{"compound": "Sn_In near the a-Al2O3/bixbyite In2O3(001) interface", "system": "in bixbyite In2O3, 0.9 Å from interface 1", "method": "r2SCAN meta-GGA", "remark": "one site in one model; shallow levels aren't counted", "most stable charge state from the valence-band maximum to the conduction-band minimum of bixbyite In2O3 [e]": 1}